LDA run on HgPbSSe in P3m1 (remark: doubtful: it includes the strain energy of another functional's geometry) finished: formation energy from the elements = -0.23 eV/atom